Relaxed structures from a DFT study of these cases:
- an As dangling bond (backed by one As, one Ga and one In) with added Cl near the interface of Al2O3 on As-terminated In0.5Ga0.5As(001)
- an As dangling bond (backed by one As, one Ga and one In) near the interface of Al2O3 on As-terminated In0.5Ga0.5As(001)

They can include metastable forms and reference structures, such as a clean host or a free molecule. Learned potentials proposed many of the starting structures, and made any amorphous part.

A periodic cell (Al58As56ClGa24H3In24O81), relaxed in r2SCAN:
247
Lattice="11.849 0 0 0 11.7451 0 -0.5169 -0.4714 31.2563" pbc="T T T"
As 7.914 2.171 0.214
As 4.116 4.742 0.208
As 8.142 7.761 0.235
As 1.05 0.901 0.256
As 10.68 4.896 0.405
H 5.224 5.776 0.368
As 0.671 6.589 0.502
As 3.476 9.382 0.636
As 9.558 9.759 0.751
In 5.814 8.753 1.515
In 0.027 2.864 1.578
Ga 2.696 11.519 1.59
Ga 8.512 0.209 1.718
In 5.7 3.008 1.694
Ga 2.63 5.783 1.902
Ga 9.015 5.958 1.862
In 11.662 8.612 2.032
As 4.16 1.319 3.033
As 10.142 1.464 3.105
As 7.399 4.447 3.122
As 7.386 10.177 3.124
As 4.223 7.233 3.178
As 1.482 4.171 3.332
As 1.434 10.182 3.304
As 10.126 7.23 3.589
In 5.76 -0.059 4.613
Ga 8.727 2.877 4.587
Ga 2.899 2.74 4.693
In 5.738 5.757 4.702
Ga 2.851 8.681 4.672
In 11.619 11.66 4.667
In -0.072 5.644 4.838
Ga 8.698 8.764 4.807
As 1.456 1.322 6.135
As 7.379 1.388 6.086
As 4.198 10.184 6.122
As 4.207 4.23 6.178
As 10.055 4.243 6.195
As 1.502 7.229 6.181
As 7.307 7.255 6.185
As 10.083 10.215 6.212
Ga 8.709 -0.065 7.62
In 11.71 2.786 7.628
Ga 2.828 5.727 7.615
Ga 8.702 5.777 7.621
In 11.705 8.685 7.633
Ga 2.813 11.61 7.614
In 5.8 2.789 7.654
In 5.743 8.728 7.669
As 4.177 1.322 9.106
As 10.093 1.344 9.093
As 1.439 4.293 9.08
As 7.359 4.308 9.109
As 4.161 7.195 9.085
As 10.074 7.229 9.094
As 1.456 10.153 9.101
As 7.365 10.208 9.1
Ga 2.805 2.82 10.537
Ga 8.748 2.836 10.536
In -0.159 -0.126 10.563
In 5.779 -0.116 10.621
In 5.728 5.748 10.593
In 11.647 5.72 10.557
Ga 2.794 8.634 10.554
Ga 8.719 8.727 10.567
As 1.411 1.399 11.999
As 7.389 1.424 12.032
As 1.384 7.186 12.012
As 7.33 7.243 12.015
As 4.202 10.062 12.001
As 10.097 4.224 12.059
As 4.145 4.252 12.065
As 10.103 10.176 12.053
Ga 2.81 -0.147 13.31
Ga 8.674 5.723 13.416
Ga 8.781 -0.008 13.489
Ga 2.688 5.681 13.488
In -0.171 8.662 13.523
In -0.15 2.799 13.612
In 5.809 2.851 13.571
In 5.77 8.649 13.608
As 4.151 1.253 14.796
As 1.442 10.262 14.824
As 4.021 7.122 14.937
As 9.985 7.149 14.885
As 7.433 10.282 14.897
As 1.402 4.259 15.147
As 7.33 4.431 15.063
As 10.139 1.35 15.153
Ga 8.798 8.79 16.327
Ga 2.86 8.864 16.278
In 5.64 -0.195 16.374
Ga 2.79 2.528 16.415
Ga 8.706 2.938 16.474
In 11.535 5.787 16.496
In -0.08 -0.227 16.624
In 5.522 5.723 16.587
As 0.769 7.978 17.506
As 6.594 7.976 17.51
H 8.428 0.334 17.741
As 2.126 0.59 17.795
As 7.322 1.373 17.768
As 4.56 3.518 17.764
As 10.657 9.47 17.941
As 4.68 9.608 17.866
As 9.98 4.505 18.238
H 1.103 7.696 18.957
Al 2.991 3.943 19.44
O 9.587 -0.262 19.743
O 1.388 4.654 19.742
O 6.861 5.887 19.816
Al -0.183 3.732 19.854
Al 6.904 7.836 19.906
O -0.022 1.945 19.965
Al 8.617 5.701 19.966
Al 1.557 1.046 20.093
Al 7.447 1.74 20.199
O 6.925 9.606 20.19
O 4.498 0.351 20.311
O 8.759 7.476 20.393
Al 10.386 1.03 20.503
O 9.121 2.319 20.518
Al 8.312 10.661 20.527
O 3.801 5.156 20.56
Al 5.603 10.813 20.608
O 2.723 2.491 20.658
O 6.077 2.791 20.706
Al 4.479 1.959 20.769
O 7.103 0.16 20.945
Al 5.458 5.737 20.87
Al 2.108 5.834 21.037
O 5.436 7.505 21.076
O 1.125 -0.13 21.295
O 2.614 7.513 21.401
O 11.118 3.87 21.569
O 8.721 4.948 21.594
O 0.365 6.39 21.584
Al 9.829 8.237 21.656
O -0.329 8.892 21.856
O 9.105 9.857 21.888
Al 9.322 3.314 22.007
Al 4.126 8.309 22.001
O 4.713 10.027 22
O 10.482 0.709 22.279
O 6.223 5.122 22.399
Al 1.061 7.846 22.388
Al 0.626 10.403 22.396
O 4.394 2.651 22.499
Al 6.162 3.322 22.46
O 1.952 4.744 22.489
O 7.777 2.539 22.636
Al 0.153 4.987 22.612
Al 2.681 3.18 22.744
Al 7.911 5.888 22.914
O 9.271 7.154 22.981
O 1.907 9.386 23.04
Al 9.714 10.822 23.24
O 1.208 2.392 23.316
Al 11.381 1.8 23.359
Al 4.778 10.965 23.567
O 5.878 0.736 23.744
O 10.084 2.979 23.66
O 4.089 7.707 23.704
O 11.386 10.726 23.852
O 8.454 0.012 24.017
Al 7.461 1.473 24.016
O 3.517 0.504 24.095
O 1.226 7.262 24.079
O 7.077 7.046 24.218
O 6.105 3.14 24.31
O 11.419 5.151 24.299
Al 4.615 1.93 24.421
O 8.301 4.838 24.372
O 6.114 9.989 24.357
O 9.025 9.429 24.536
O 3.201 3.292 24.601
Al 8.789 7.707 24.616
Al 2.565 8.548 24.555
Al 5.381 7.178 24.772
O 3.747 9.959 24.834
Al 9.942 4.266 24.892
O -0.083 1.384 25.049
Al 7.684 10.445 24.969
Al 6.671 4.62 25.099
Al 1.482 2.383 25.207
O 5.109 5.471 25.249
Al 0.826 6.02 25.304
Al -0.18 -0.313 25.463
Al 2.991 -0.304 25.648
O 7.885 1.647 25.813
Al 3.602 4.603 25.788
O 2.491 5.896 25.922
O 9.553 6.944 25.943
O 1.342 10.735 25.932
Al 5.284 9.843 25.981
O 4.916 1.963 26.246
O 0.956 3.714 26.21
O 2.433 1.301 26.255
O 5.311 8.08 26.303
O 2.225 8.43 26.311
O 9.845 3.425 26.44
O 10.297 -0.01 26.564
Al 9.515 1.616 26.634
O 7.046 10.28 26.595
Al 6.534 2.319 26.745
O 6.801 4.083 26.746
O 0.307 6.666 26.878
O 4.371 11.107 26.867
Al 10.614 7.513 27.191
O 11.149 9.216 27.214
Al 1.126 9.551 27.332
O 3.494 3.85 27.431
Al 3.468 2.034 27.509
Al 2.139 6.976 27.453
Al 1.07 3.659 27.958
Al 5.194 7.607 28.036
Al 10.582 10.701 28.133
O 3.817 6.517 28.239
Al 9.665 3.71 28.277
Al 6.731 4.825 28.347
Al 7.61 10.041 28.267
O 6.844 2.025 28.419
O 9.331 1.95 28.391
O 6.567 6.559 28.421
O 8.302 8.479 28.364
O 0.454 11.108 28.372
O 1.814 2.129 28.572
O 1.758 8.425 28.649
Al 4.702 11.222 28.633
O 11.325 4.095 28.675
O 1.662 5.273 28.702
O 8.945 11.156 28.684
O 8.434 4.896 28.766
O 10.304 6.713 28.764
O 4.679 9.141 28.767
O 4.396 1.342 28.89
Al 3.586 4.884 28.957
Al 8.419 6.865 29.042
O 6.469 11.189 29.037
Al 7.954 0.828 29.196
O 5.382 4.096 29.21
O 2.948 11.022 29.178
Al 1.535 0.459 29.318
Al -0.121 5.724 29.348
Al 3.039 9.259 29.568
Al 5.612 2.355 29.682
Cl 10.656 9.363 30.282

A periodic cell (Al58As56ClGa24H3In24O81, charge +1, net moment 1 μB), relaxed in r2SCAN:
247
Lattice="11.849 0 0 0 11.7451 0 -0.5169 -0.4714 31.2563" pbc="T T T"
As 7.91 2.063 0.22
As 4.144 4.665 0.18
As 8.027 7.63 0.193
As 10.591 4.805 0.311
As 0.676 6.379 0.265
As 1.455 1.214 0.38
H 5.219 5.721 0.403
As 3.434 9.358 0.633
In 11.612 2.832 1.704
In 5.747 2.959 1.667
In 5.685 8.64 1.667
Ga 2.796 11.442 1.75
Ga 8.375 11.693 1.716
Ga 2.556 5.633 1.811
In 0.127 8.443 1.779
Ga 9.021 5.916 1.858
As 4.168 1.343 3.078
As 10.002 1.271 3.094
As 7.395 4.42 3.121
As 4.092 7.094 3.194
As 7.189 10.135 3.238
As 1.375 4.129 3.322
As 1.383 10.134 3.31
As 10.156 7.403 3.381
Ga 8.672 2.815 4.578
Ga 2.818 2.726 4.7
In 5.707 5.697 4.709
In 11.671 5.728 4.747
Ga 2.801 8.626 4.697
In 11.563 11.596 4.696
In 5.658 11.65 4.715
Ga 8.647 8.758 4.757
As 1.401 1.282 6.127
As 7.331 1.361 6.105
As 10.018 4.245 6.119
As 7.286 7.225 6.144
As 4.153 4.191 6.175
As 1.434 7.189 6.178
As 4.107 10.135 6.167
As 10.021 10.161 6.22
Ga 8.667 -0.094 7.63
In 11.661 2.794 7.589
Ga 2.778 5.696 7.613
Ga 8.657 5.738 7.599
Ga 2.737 11.572 7.645
In 5.75 2.76 7.671
In 11.652 8.648 7.652
In 5.72 8.691 7.66
As 4.128 1.284 9.105
As 10.059 1.338 9.066
As 1.396 4.262 9.07
As 7.317 4.289 9.1
As 4.123 7.166 9.069
As 10.021 7.183 9.088
As 1.391 10.121 9.12
As 7.325 10.177 9.098
Ga 2.767 2.793 10.536
Ga 8.711 2.814 10.526
In 5.74 -0.145 10.626
In 11.638 -0.131 10.567
In 5.688 5.728 10.592
In 11.61 5.692 10.558
Ga 2.759 8.606 10.552
Ga 8.679 8.695 10.568
As 1.377 1.376 11.997
As 7.357 1.4 12.021
As 1.353 7.158 12.006
As 7.292 7.218 12.015
As 4.167 10.033 12.001
As 10.063 10.153 12.045
As 4.112 4.224 12.059
As 10.063 4.194 12.054
Ga 2.781 -0.168 13.311
Ga 8.647 5.701 13.411
Ga 8.748 -0.029 13.486
Ga 2.661 5.656 13.487
In -0.198 8.647 13.515
In -0.176 2.78 13.614
In 5.786 2.832 13.568
In 5.74 8.627 13.614
As 4.129 1.235 14.793
As 1.415 10.243 14.822
As 3.995 7.094 14.938
As 9.96 7.129 14.874
As 7.402 10.265 14.893
As 10.118 1.325 15.146
As 1.38 4.239 15.146
As 7.311 4.409 15.062
Ga 2.839 8.845 16.271
Ga 8.773 8.771 16.315
In 5.614 -0.214 16.379
Ga 2.772 2.508 16.416
Ga 8.694 2.917 16.47
In 11.516 5.776 16.489
In -0.101 -0.245 16.629
In 5.512 5.707 16.589
As 0.746 7.964 17.502
As 6.573 7.965 17.508
H 8.421 0.308 17.73
As 2.114 0.572 17.792
As 7.318 1.349 17.768
As 4.549 3.499 17.767
As 10.629 9.45 17.93
As 4.651 9.585 17.861
As 9.982 4.498 18.245
H 1.075 7.677 18.954
Al 2.998 3.975 19.441
O 9.616 -0.243 19.741
O 1.397 4.683 19.76
O 6.868 5.906 19.825
Al -0.171 3.76 19.878
Al 6.911 7.854 19.903
O 0.003 1.973 19.978
Al 8.625 5.713 19.958
Al 1.577 1.069 20.086
Al 7.485 1.747 20.192
O 6.94 9.628 20.18
O 4.536 0.368 20.302
O 8.77 7.489 20.384
Al 10.414 1.047 20.504
O 9.153 2.337 20.523
Al 8.34 10.672 20.517
O 3.815 5.18 20.561
Al 5.641 10.842 20.636
Al 4.514 1.988 20.728
O 2.746 2.516 20.655
O 6.122 2.808 20.695
Al 5.468 5.761 20.88
O 7.144 0.175 20.962
Al 2.119 5.856 21.052
O 5.446 7.529 21.088
O 1.152 -0.109 21.287
O 2.615 7.533 21.419
O 11.155 3.881 21.61
O 8.74 4.957 21.585
O 0.377 6.394 21.636
Al 9.852 8.247 21.637
O -0.304 8.906 21.836
O 9.128 9.867 21.882
Al 9.35 3.332 22.016
Al 4.129 8.336 22.002
O 4.746 10.047 22.021
O 10.508 0.726 22.284
Al 6.196 3.329 22.448
O 6.245 5.137 22.406
Al 1.062 7.86 22.415
Al 0.657 10.41 22.366
O 4.429 2.661 22.477
O 2.001 4.778 22.51
O 7.813 2.551 22.644
Al 2.721 3.2 22.701
Al 0.202 4.991 22.671
Al 7.934 5.902 22.898
O 9.29 7.163 22.963
O 1.936 9.405 23.04
Al 9.746 10.833 23.228
Al 11.426 1.844 23.324
O 1.25 2.428 23.28
Al 4.813 10.981 23.583
O 5.908 0.75 23.716
O 10.116 3 23.679
O 4.089 7.728 23.708
O 11.424 10.712 23.83
O 8.492 0.004 24.04
Al 7.496 1.462 24
O 3.55 0.509 24.11
O 1.173 7.34 24.142
O 7.1 7.056 24.233
O 6.121 3.159 24.297
Al 4.653 1.944 24.399
O 8.321 4.864 24.367
O -0.397 5.178 24.363
O 6.154 10.03 24.399
O 9.078 9.426 24.54
O 3.232 3.289 24.589
Al 8.841 7.702 24.604
Al 2.579 8.575 24.562
Al 5.393 7.195 24.757
Al 9.957 4.298 24.899
O 3.773 9.962 24.86
O 0.003 1.384 24.991
Al 7.743 10.428 25.007
Al 6.663 4.657 25.058
Al 1.554 2.378 25.18
O 5.087 5.494 25.222
Al -0.108 -0.295 25.398
Al 0.738 6.156 25.413
Al 3.039 -0.3 25.668
O 7.923 1.661 25.799
Al 3.571 4.632 25.757
O 2.431 5.908 25.947
O 9.69 6.972 25.904
Al 5.342 9.843 26.005
O 1.37 10.748 25.994
O 4.98 1.933 26.225
O 1.016 3.649 26.235
O 2.485 1.298 26.273
O 5.31 8.083 26.297
O 2.216 8.418 26.321
O 9.862 3.457 26.444
O 10.373 0.058 26.507
Al 9.552 1.67 26.591
O 7.14 10.174 26.645
Al 6.58 2.353 26.723
O 6.81 4.119 26.706
O 4.431 11.106 26.88
O 0.287 6.672 27.137
O 11.182 9.293 27.304
O 3.593 3.854 27.389
Al 10.317 7.729 27.351
Al 1.16 9.53 27.362
Al 3.567 2.046 27.473
Al 2.225 6.987 27.48
Al 1.137 3.616 27.963
Al 5.241 7.619 28.023
Al 10.68 10.871 28.032
O 8.628 8.387 28.144
O 3.886 6.524 28.242
Al 9.716 3.705 28.298
Al 6.765 4.852 28.298
Al 7.771 9.953 28.334
O 9.408 1.927 28.371
O 6.927 2.083 28.402
O 6.652 6.608 28.35
O 0.502 11.154 28.49
O 1.916 2.13 28.605
O -0.463 4.128 28.611
Al 4.812 11.26 28.621
O 8.46 4.885 28.737
O 1.787 5.226 28.658
O 1.856 8.455 28.676
O 9.084 11.129 28.71
O 10.284 6.728 28.848
O 4.779 9.151 28.793
O 4.491 1.365 28.869
Al 3.653 4.866 28.926
Al -0.005 5.848 28.936
O 6.592 11.219 28.951
Al 8.447 6.802 29.065
Al 7.999 0.816 29.15
O 5.441 4.135 29.205
O 3.06 11.049 29.211
Al 1.668 0.477 29.31
Al 3.142 9.286 29.587
Al 5.695 2.388 29.676
Cl 10.561 9.544 31.039
As 8.187 9.447 31.152

A periodic cell (Al58As56ClGa24H3In24O81, charge +2), relaxed in r2SCAN:
247
Lattice="11.849 0 0 0 11.7451 0 -0.5169 -0.4714 31.2563" pbc="T T T"
As 7.892 2.06 0.227
As 4.137 4.676 0.193
As 8.03 7.637 0.208
As 10.586 4.822 0.325
As 0.671 6.394 0.266
As 1.496 1.265 0.377
H 5.2 5.747 0.408
As 3.467 9.425 0.671
In 11.634 2.81 1.656
In 5.738 2.981 1.663
In 5.723 8.665 1.654
Ga 8.372 11.709 1.725
Ga 2.537 5.636 1.805
In 0.12 8.467 1.775
Ga 2.775 11.518 1.751
Ga 9.021 5.926 1.875
As 9.996 1.302 3.1
As 4.18 1.378 3.112
As 7.388 4.438 3.125
As 4.062 7.132 3.173
As 1.357 4.137 3.319
As 1.377 10.163 3.308
As 7.196 10.157 3.262
As 10.155 7.425 3.388
Ga 8.672 2.841 4.58
In 5.657 -0.068 4.726
Ga 2.807 2.757 4.702
In 5.701 5.74 4.688
In 11.664 5.743 4.74
Ga 2.793 8.663 4.691
In 11.558 11.626 4.688
Ga 8.652 8.781 4.765
As 1.396 1.305 6.132
As 7.337 1.385 6.116
As 10.014 4.272 6.126
As 7.282 7.246 6.145
As 4.144 4.238 6.172
As 1.431 7.211 6.169
As 4.106 10.156 6.171
As 10.025 10.19 6.226
Ga 8.669 -0.066 7.634
In 11.657 2.821 7.59
Ga 2.77 5.737 7.615
Ga 8.652 5.762 7.6
In 11.648 8.672 7.643
Ga 2.732 11.599 7.643
In 5.742 2.797 7.655
In 5.717 8.714 7.659
As 4.13 1.308 9.096
As 10.066 1.36 9.07
As 1.402 4.286 9.068
As 7.318 4.306 9.097
As 4.129 7.187 9.074
As 10.026 7.203 9.083
As 1.395 10.133 9.114
As 7.332 10.19 9.096
Ga 2.773 2.819 10.529
Ga 8.708 2.834 10.523
In 5.743 -0.119 10.613
In 11.639 -0.115 10.562
In 5.686 5.745 10.593
In 11.606 5.717 10.557
Ga 2.758 8.632 10.554
Ga 8.684 8.713 10.566
As 1.389 1.389 11.983
As 7.366 1.411 12.011
As 10.071 4.206 12.046
As 1.365 7.169 12.002
As 7.311 7.222 12.007
As 4.179 10.046 11.994
As 10.072 10.164 12.04
As 4.122 4.232 12.053
Ga 2.794 -0.142 13.299
Ga 8.653 5.708 13.413
Ga 8.753 -0.014 13.48
Ga 2.667 5.661 13.479
In -0.199 8.66 13.516
In -0.175 2.79 13.602
In 5.798 2.844 13.564
In 5.75 8.636 13.604
As 4.15 1.242 14.782
As 1.448 10.243 14.805
As 4.011 7.091 14.915
As 9.978 7.128 14.869
As 7.416 10.269 14.883
As 10.124 1.333 15.135
As 1.384 4.245 15.132
As 7.326 4.409 15.059
Ga 2.865 8.841 16.254
Ga 8.773 8.768 16.306
In 5.62 -0.211 16.381
Ga 2.778 2.52 16.388
Ga 8.703 2.922 16.483
In 11.523 5.772 16.496
In -0.106 -0.238 16.615
In 5.512 5.707 16.579
As 0.765 7.966 17.483
As 6.585 7.958 17.5
H 8.427 0.305 17.731
As 4.55 3.504 17.741
As 2.123 0.573 17.754
As 7.325 1.348 17.771
As 4.662 9.574 17.843
As 10.643 9.452 17.905
As 9.991 4.491 18.244
H 1.096 7.699 18.938
Al 3.009 3.958 19.44
O 9.623 -0.257 19.733
O 1.405 4.668 19.756
O 6.869 5.899 19.82
Al -0.16 3.744 19.881
Al 6.914 7.845 19.905
O 0.008 1.956 19.96
Al 8.625 5.705 19.961
Al 1.58 1.049 20.067
Al 7.481 1.739 20.208
O 6.943 9.62 20.174
O 4.545 0.34 20.294
O 8.775 7.481 20.379
Al 10.418 1.035 20.5
O 9.154 2.326 20.518
Al 8.348 10.66 20.515
O 2.757 2.482 20.602
O 3.819 5.164 20.558
O 6.102 2.786 20.698
Al 5.655 10.829 20.66
Al 4.503 1.95 20.754
Al 5.469 5.752 20.88
O 7.155 0.163 20.971
Al 2.122 5.841 21.052
O 5.446 7.521 21.085
O 1.155 -0.132 21.263
O 2.619 7.517 21.42
O 11.159 3.864 21.607
O 8.741 4.946 21.584
O 0.378 6.38 21.633
Al 9.854 8.233 21.642
O -0.302 8.891 21.834
O 9.132 9.854 21.879
Al 9.349 3.319 22.014
Al 4.128 8.322 22.01
O 4.752 10.032 22.031
O 10.513 0.72 22.278
O 6.243 5.124 22.402
Al 1.065 7.846 22.416
Al 0.661 10.398 22.359
O 4.41 2.645 22.483
Al 6.186 3.318 22.451
O 2 4.766 22.512
O 7.806 2.54 22.635
Al 0.198 4.981 22.671
Al 2.723 3.205 22.76
Al 7.931 5.887 22.902
O 9.286 7.15 22.965
O 1.939 9.392 23.037
Al 9.746 10.816 23.229
Al 11.421 1.834 23.329
O 1.249 2.414 23.294
Al 4.812 10.966 23.593
O 5.907 0.741 23.711
O 10.111 2.991 23.677
O 4.088 7.715 23.713
O 11.427 10.704 23.824
O 8.494 -0.005 24.035
Al 7.497 1.451 23.996
O 3.551 0.494 24.118
O 1.171 7.33 24.145
O 7.097 7.043 24.236
O 6.113 3.149 24.297
Al 4.654 1.925 24.412
O 8.316 4.849 24.368
O -0.399 5.167 24.363
O 6.154 10.021 24.406
O 9.077 9.416 24.537
O 3.231 3.281 24.605
Al 8.837 7.692 24.605
Al 2.574 8.565 24.569
Al 5.391 7.185 24.766
Al 9.953 4.287 24.899
O 3.773 9.948 24.866
O -0.013 1.373 24.999
Al 7.745 10.422 25.009
Al 6.66 4.644 25.064
Al 1.538 2.361 25.198
O 5.085 5.484 25.231
Al -0.113 -0.311 25.398
Al 0.733 6.146 25.416
Al 3.035 -0.317 25.674
O 7.921 1.651 25.795
Al 3.572 4.625 25.771
O 9.683 6.963 25.908
O 2.425 5.896 25.954
Al 5.343 9.832 26.012
O 1.365 10.731 25.989
O 4.978 1.916 26.232
O 1.005 3.636 26.247
O 2.481 1.282 26.274
O 5.313 8.073 26.307
O 2.212 8.407 26.33
O 9.859 3.446 26.443
O 10.367 0.04 26.509
Al 9.552 1.657 26.587
O 7.142 10.17 26.648
Al 6.579 2.337 26.725
O 6.805 4.104 26.711
O 4.425 11.087 26.891
O 0.281 6.658 27.143
O 11.177 9.281 27.312
O 3.593 3.84 27.396
Al 10.31 7.72 27.355
Al 1.155 9.524 27.372
Al 3.557 2.031 27.481
Al 2.22 6.975 27.486
Al 1.126 3.599 27.975
Al 5.237 7.604 28.031
Al 10.681 10.862 28.038
O 3.881 6.509 28.247
O 8.617 8.376 28.155
Al 9.709 3.694 28.291
Al 6.757 4.834 28.306
Al 7.769 9.946 28.332
O 9.403 1.915 28.368
O 6.924 2.067 28.404
O 6.646 6.59 28.365
O 0.51 11.137 28.483
O 1.913 2.115 28.603
O -0.473 4.117 28.621
Al 4.806 11.244 28.633
O 8.453 4.87 28.744
O 1.78 5.211 28.667
O 1.85 8.438 28.688
O 9.084 11.118 28.718
O 4.774 9.13 28.811
O 4.485 1.347 28.874
Al 3.645 4.852 28.931
Al -0.013 5.838 28.93
O 10.276 6.717 28.851
O 6.591 11.205 28.961
Al 8 0.806 29.15
Al 8.439 6.788 29.065
O 5.434 4.117 29.216
O 3.057 11.03 29.227
Al 1.663 0.465 29.328
Al 3.135 9.27 29.595
Al 5.689 2.37 29.674
Cl 10.553 9.572 31.068
As 8.191 9.455 31.169

A periodic cell (Al58As56ClGa24H3In24O81, charge +1, net moment 1 μB), relaxed in r2SCAN:
247
Lattice="11.849 0 0 0 11.7451 0 -0.5169 -0.4714 31.2563" pbc="T T T"
As 7.912 2.171 0.212
As 4.107 4.712 0.185
As 8.123 7.734 0.233
As 1.453 1.209 0.352
As 10.61 4.828 0.376
H 5.21 5.743 0.387
As 0.615 6.513 0.469
As 3.46 9.317 0.612
As 9.49 9.742 0.821
In 5.789 8.678 1.522
Ga 8.423 0.169 1.684
In 11.675 2.852 1.712
In 5.69 2.985 1.681
Ga 2.78 11.396 1.695
Ga 2.589 5.726 1.867
Ga 8.981 5.919 1.857
In 11.63 8.534 2.005
As 4.182 1.28 3.052
As 10.06 1.336 3.142
As 7.375 4.412 3.128
As 7.367 10.108 3.117
As 4.183 7.165 3.165
As 1.466 4.114 3.323
As 1.382 10.119 3.299
As 10.108 7.17 3.588
Ga 8.693 2.846 4.602
In 5.766 11.625 4.641
Ga 2.875 2.686 4.704
In 5.712 5.716 4.711
Ga 2.836 8.626 4.666
In 11.607 11.594 4.711
In 11.765 5.595 4.848
Ga 8.686 8.701 4.818
As 1.437 1.279 6.144
As 7.366 1.347 6.096
As 4.174 10.133 6.116
As 4.184 4.182 6.174
As 10.04 4.197 6.195
As 1.486 7.189 6.178
As 7.282 7.21 6.19
As 10.056 10.155 6.228
Ga 8.695 -0.108 7.637
In 11.692 2.747 7.644
Ga 2.811 5.686 7.619
Ga 8.684 5.733 7.627
Ga 2.799 11.565 7.624
In 5.779 2.748 7.665
In 11.69 8.634 7.652
In 5.723 8.688 7.679
As 4.16 1.278 9.108
As 10.079 1.302 9.099
As 1.424 4.258 9.081
As 7.342 4.268 9.109
As 4.144 7.152 9.086
As 10.054 7.182 9.098
As 1.443 10.111 9.103
As 7.344 10.17 9.103
Ga 2.793 2.785 10.541
Ga 8.734 2.799 10.541
In 5.766 -0.151 10.634
In 5.716 5.713 10.6
In 11.635 5.684 10.57
Ga 2.782 8.595 10.562
Ga 8.704 8.691 10.573
In -0.168 11.582 10.573
As 1.401 1.367 11.999
As 7.377 1.393 12.034
As 1.373 7.153 12.017
As 7.317 7.211 12.017
As 4.19 10.026 12.005
As 4.133 4.217 12.065
As 10.084 4.187 12.061
As 10.09 10.141 12.052
Ga 2.802 -0.176 13.315
Ga 8.666 5.694 13.417
Ga 8.774 -0.036 13.492
Ga 2.681 5.649 13.493
In -0.18 8.635 13.528
In -0.157 2.768 13.618
In 5.802 2.824 13.578
In 5.762 8.618 13.618
As 4.143 1.228 14.798
As 1.432 10.239 14.825
As 4.013 7.09 14.941
As 9.976 7.122 14.881
As 7.424 10.257 14.895
As 1.397 4.231 15.148
As 7.323 4.407 15.064
As 10.133 1.321 15.154
Ga 2.854 8.841 16.275
Ga 8.79 8.765 16.323
In 5.634 -0.217 16.377
Ga 2.784 2.5 16.422
Ga 8.705 2.917 16.473
In 11.532 5.767 16.491
In -0.085 -0.25 16.634
In 5.523 5.701 16.596
As 0.763 7.956 17.503
As 6.587 7.961 17.507
H 8.428 0.312 17.738
As 2.127 0.565 17.801
As 7.323 1.351 17.766
As 4.559 3.491 17.769
As 10.648 9.443 17.937
As 4.668 9.587 17.861
As 9.98 4.495 18.235
H 1.094 7.67 18.955
Al 2.999 3.958 19.439
O 9.605 -0.259 19.737
O 1.396 4.666 19.74
O 6.87 5.897 19.816
Al -0.172 3.739 19.851
Al 6.913 7.847 19.903
O -0.005 1.952 19.966
Al 8.626 5.71 19.958
Al 1.572 1.052 20.097
Al 7.465 1.744 20.194
O 6.934 9.62 20.177
O 4.52 0.368 20.299
O 8.767 7.485 20.392
Al 10.402 1.034 20.497
O 9.138 2.323 20.514
Al 8.327 10.668 20.521
O 3.812 5.171 20.555
Al 5.622 10.831 20.612
Al 4.503 1.981 20.745
O 2.735 2.506 20.667
O 6.104 2.807 20.698
Al 5.469 5.752 20.872
O 7.123 0.17 20.953
Al 2.117 5.851 21.033
O 5.448 7.52 21.078
O 1.145 -0.116 21.306
O 2.623 7.528 21.404
O 11.134 3.877 21.569
O 8.739 4.957 21.585
O 0.374 6.403 21.587
Al 9.841 8.248 21.651
O -0.318 8.906 21.859
O 9.114 9.866 21.887
Al 9.339 3.323 21.999
Al 4.135 8.327 21.994
O 4.724 10.046 21.999
O 10.5 0.71 22.274
O 6.242 5.137 22.4
Al 1.069 7.857 22.393
Al 0.639 10.414 22.397
O 4.419 2.663 22.489
Al 6.184 3.336 22.452
O 1.968 4.758 22.484
O 7.796 2.552 22.634
Al 0.169 4.997 22.61
Al 2.698 3.187 22.707
Al 7.934 5.901 22.902
O 9.286 7.167 22.981
O 1.917 9.397 23.045
Al 9.73 10.834 23.234
Al 11.404 1.809 23.344
O 1.228 2.406 23.301
Al 4.792 10.984 23.562
O 5.897 0.751 23.747
O 10.102 2.981 23.652
O 4.1 7.729 23.702
O 11.402 10.738 23.858
O 8.474 0.024 24.02
Al 7.483 1.485 24.011
O 3.532 0.526 24.093
O 1.233 7.273 24.088
O 7.093 7.048 24.227
O 6.125 3.162 24.308
O 11.43 5.164 24.3
Al 4.635 1.953 24.403
O 8.328 4.853 24.363
O 6.125 10.001 24.353
Al 2.58 8.56 24.549
O 9.039 9.441 24.536
O 3.217 3.308 24.589
Al 8.805 7.719 24.615
Al 5.395 7.201 24.764
O 3.756 9.98 24.835
Al 9.959 4.266 24.878
O -0.056 1.405 25.039
Al 7.698 10.455 24.963
Al 6.687 4.657 25.076
Al 1.508 2.408 25.186
O 5.118 5.494 25.238
Al 0.833 6.027 25.314
Al -0.161 -0.287 25.457
Al 3.006 -0.28 25.643
O 7.911 1.669 25.811
Al 3.615 4.627 25.765
O 2.506 5.921 25.926
O 9.563 6.982 25.961
Al 5.295 9.864 25.973
O 1.355 10.768 25.961
O 4.94 1.985 26.236
O 0.984 3.745 26.193
O 2.45 1.327 26.255
O 5.32 8.103 26.298
O 2.233 8.451 26.306
O 9.872 3.444 26.436
O 10.333 0.021 26.574
Al 9.538 1.64 26.631
O 7.059 10.291 26.593
Al 6.559 2.358 26.723
O 6.824 4.121 26.729
O 0.319 6.679 26.906
O 4.386 11.13 26.864
Al 10.626 7.554 27.198
O 11.172 9.25 27.241
Al 1.144 9.563 27.329
O 3.52 3.878 27.416
Al 2.174 7 27.444
Al 3.511 2.067 27.478
Al 1.098 3.691 27.939
Al 5.224 7.636 28.028
Al 10.601 10.74 28.141
O 3.848 6.55 28.241
Al 9.691 3.74 28.268
Al 6.761 4.86 28.326
Al 7.63 10.074 28.263
O 9.352 1.982 28.393
O 6.861 2.069 28.405
O 6.602 6.595 28.405
O 8.339 8.526 28.405
O 0.468 11.151 28.414
O 1.835 2.163 28.567
O 1.786 8.45 28.647
Al 4.732 11.253 28.621
O 11.353 4.142 28.657
O 8.466 4.935 28.749
O 1.702 5.303 28.688
O 8.96 11.194 28.674
O 10.328 6.776 28.785
O 4.711 9.17 28.768
O 4.41 1.374 28.879
Al 3.621 4.91 28.938
Al 8.441 6.895 29.036
O 6.492 11.231 29.028
Al 7.965 0.864 29.175
O 5.409 4.139 29.203
O 2.984 11.046 29.188
Al 1.597 0.488 29.253
Al -0.072 5.783 29.275
Al 3.072 9.277 29.559
Al 5.626 2.393 29.663
Cl 10.734 9.605 30.411
